Computed values

Ag2MgGeS4 (Aem2) was studied in DFT-PBEsol, where its volumetric mass density equals 4.202 g/cm3, its nearest-neighbor distance averaged over all atoms equals 2.321 angstrom, its unit cell dimension a equals 7.965 angstrom, its b-axis length equals 8.020 angstrom and its lattice parameter c equals 10.91 angstrom.
Within DFT (LDA), Ga2AlSb3 (P3m1) is found to have a volumetric mass density of 5.272 g/cm3, a nearest-neighbor distance averaged over all atoms of 2.624 angstrom, a unit cell dimension a of 4.275 angstrom, a lattice parameter c of 21.16 angstrom and a mean Sb-site bond distance (CN = 4) of 2.627 angstrom.
Within DFT-PBE, ScHf2TaO8 (I-4) is found to have a volumetric mass density of 8.809 g/cm3 and a unit cell dimension a of 5.064 angstrom.
Within DFT-PBEsol, CdSnO2 (P4mm) is found to have a volumetric mass density of 6.445 g/cm3, a nearest-neighbor distance averaged over all atoms of 2.195 angstrom, a unit cell dimension a of 3.913 angstrom, a lattice parameter c of 4.426 angstrom and a mean Cd-site bond distance (CN = 4) of 2.209 angstrom.
Within r2SCAN+D3(BJ), W2SSe3 (P3m1) is found to have a volumetric mass density of 8.874 g/cm3 and a nearest-neighbor distance averaged over all atoms of 2.490 angstrom.
Within rev-vdW-DF2, MoReS4 (P-6m2) is found to have a volumetric mass density of 6.427 g/cm3, a nearest-neighbor distance averaged over all atoms of 2.408 angstrom, a unit cell dimension a of 3.175 angstrom, a lattice parameter c of 12.14 angstrom and a mean S-site bond distance (CN = 3) of 2.408 angstrom.
HfSiC2 (P-4m2) was studied in DFT-PBE, where its volumetric mass density equals 7.182 g/cm3, its nearest-neighbor distance averaged over all atoms equals 2.009 angstrom, its unit cell dimension a equals 3.321 angstrom, its lattice parameter c equals 4.835 angstrom and its mean Hf-site bond distance (CN = 4) equals 2.155 angstrom.
HfWO4 (P4/mmm) was studied in DFT-PBEsol, where its volumetric mass density equals 11.62 g/cm3, its nearest-neighbor distance averaged over all atoms equals 2.130 angstrom, its unit cell dimension a equals 3.538 angstrom, its lattice parameter c equals 4.864 angstrom and its mean W-site bond distance (CN = 4) equals 2.122 angstrom.
Mg5SnO6 (Cm) was studied in DFT-PBEsol, where its volumetric mass density equals 3.554 g/cm3, its nearest-neighbor distance averaged over all atoms equals 1.993 angstrom, its unit cell dimension a equals 11.22 angstrom, its b-axis length equals 3.538 angstrom, its lattice parameter c equals 7.964 angstrom and its angle between the a and c axes of the conventional cell equals 96.59 °.
spinel LiV2O4 (-3% [001] uniaxial strain) was studied in DFT-PBEsol, where its volumetric mass density equals 4.289 g/cm3, its nearest-neighbor distance averaged over all atoms equals 1.907 angstrom, its shortest V–neighbor distance in the first coordination shell equals 1.946 angstrom, its longest V bond length in the first coordination shell equals 1.964 angstrom and its mean transverse strain ε_trans equals 1.002 %.
Ag4Ga7Al (Amm2) was studied in DFT-PBEsol, where its volumetric mass density equals 6.938 g/cm3, its nearest-neighbor distance averaged over all atoms equals 2.630 angstrom, its unit cell dimension a equals 4.256 angstrom, its b-axis length equals 8.469 angstrom and its mean Ag-site bond distance (CN = 8) equals 2.642 angstrom.
Within rVV10, Zr2SnMoSe8 (P2/m) is found to have a volumetric mass density of 5.510 g/cm3, a nearest-neighbor distance averaged over all atoms of 2.661 angstrom, a unit cell dimension a of 6.757 angstrom, a b-axis length of 3.746 angstrom, a lattice parameter c of 12.46 angstrom and an angle between the a and c axes of the conventional cell of 100.6 °.
HfTaZr2Si4 (Pmmm) was studied in DFT-PBE, where its volumetric mass density equals 7.779 g/cm3, its nearest-neighbor distance averaged over all atoms equals 2.686 angstrom, its unit cell dimension a equals 3.831 angstrom, its b-axis length equals 4.801 angstrom, its lattice parameter c equals 7.593 angstrom and its mean Zr-site bond distance (CN = 12) equals 2.943 angstrom.
Au (Im-3m) was studied in DFT-PBEsol, where its volumetric mass density equals 19.20 g/cm3, its nearest-neighbor distance averaged over all atoms equals 2.807 angstrom, its unit cell dimension a equals 3.242 angstrom and its shortest Au nearest-neighbor distance equals 2.807 angstrom. Experiment gives Au (fc cubic, Fm-3m) a density of 19.3 g/cm³ (293 K).
Within DFT-PBE, GaAlNSb (P-6m2) is found to have a volumetric mass density of 4.504 g/cm3, a nearest-neighbor distance averaged over all atoms of 2.496 angstrom, a unit cell dimension a of 4.323 angstrom, a lattice parameter c of 5.296 angstrom and a mean Sb-site bond distance (CN = 5) of 2.557 angstrom.
hcp Sc was studied in DFT-PBEsol, where its volumetric mass density equals 3.158 g/cm3, its nearest-neighbor distance averaged over all atoms equals 3.168 angstrom, its unit cell dimension a equals 3.278 angstrom, its lattice parameter c equals 5.080 angstrom and its mean Sc-site bond distance (CN = 12) equals 3.223 angstrom. Experimentally, it has a density of 2.99 g/cm³ (hex) and a = 3.31, c = 5.27 Å (293 K).
Within PBE+D3(BJ), TaZrS4 (P-6m2) is found to have a volumetric mass density of 5.504 g/cm3, a nearest-neighbor distance averaged over all atoms of 2.518 angstrom, a unit cell dimension a of 3.412 angstrom, a lattice parameter c of 11.98 angstrom and a mean Zr-site bond distance (CN = 6) of 2.541 angstrom.
Within PBE+D3(BJ), CdHgH2F2 (Cmmm) is found to have a volumetric mass density of 6.773 g/cm3, a nearest-neighbor distance averaged over all atoms of 2.082 angstrom, a unit cell dimension a of 6.403 angstrom, a b-axis length of 8.221 angstrom, a lattice parameter c of 3.289 angstrom and a mean Hg-site bond distance (CN = 6) of 2.195 angstrom.
PbSnSe2 (P4mm) was studied in rev-vdW-DF2, where its volumetric mass density equals 7.180 g/cm3, its nearest-neighbor distance averaged over all atoms equals 2.920 angstrom, its unit cell dimension a equals 5.233 angstrom and its mean Se-site bond distance (CN = 4) equals 2.947 angstrom.
rock-salt ZrN was studied in DFT-PBE, where its volumetric mass density equals 7.257 g/cm3, its nearest-neighbor distance averaged over all atoms equals 2.292 angstrom, its unit cell dimension a equals 4.584 angstrom and its mean Zr-site bond distance (CN = 6) equals 2.292 angstrom. In experiments on it, the density is 7.09 g/cm³ (fcc) and a = 4.567 Å (NaCl type).
CsYMoWO8 (P3m1) was studied in DFT-PBE, where its volumetric mass density equals 3.852 g/cm3, its nearest-neighbor distance averaged over all atoms equals 1.950 angstrom, its unit cell dimension a equals 6.069 angstrom, its lattice parameter c equals 8.509 angstrom and its mean Y-site bond distance (CN = 6) equals 2.256 angstrom.
Within DFT (LDA), AuAg2Pd3 (Amm2) is found to have a volumetric mass density of 13.35 g/cm3, a nearest-neighbor distance averaged over all atoms of 2.751 angstrom, a unit cell dimension a of 4.596 angstrom, a b-axis length of 2.763 angstrom, a lattice parameter c of 14.34 angstrom and a mean Pd-site bond distance (CN = 12) of 2.779 angstrom.
Within DFT-PBEsol, AlSb (Pa-3) is found to have a volumetric mass density of 4.650 g/cm3, a nearest-neighbor distance averaged over all atoms of 2.653 angstrom, a unit cell dimension a of 7.518 angstrom and a shortest Al nearest-neighbor distance of 2.653 angstrom. Measurements on AlSb (F-43m) find a density of 4.26 g/cm³ (300 K).
ScGaAlN3 (Imm2) was studied in DFT-PBE, where its volumetric mass density equals 5.096 g/cm3, its nearest-neighbor distance averaged over all atoms equals 2.085 angstrom, its unit cell dimension a equals 3.026 angstrom, its b-axis length equals 4.379 angstrom, its lattice parameter c equals 9.035 angstrom and its mean Sc-site bond distance (CN = 6) equals 2.198 angstrom.